Calculated properties

## reorganized amorphous InGaZnO4 surface with OH termination after HF adsorption to a coverage of 3.4 nm⁻², 1.16 nm² supercell
r2SCAN+rVV10 results
remark: a rebuilt layer, which a real surface needn't reach; from a provisional projection; one patch of a glass that a learned potential made
mean ICOHP of the intact back bonds to Ga, In, Zn before the modification (surface O bonded to 1 H of the added atoms): -4.85 eV
mean ICOHP of the intact back bonds to Ga, In, Zn after the modification (surface O bonded to 1 H of the added atoms): -3.79 eV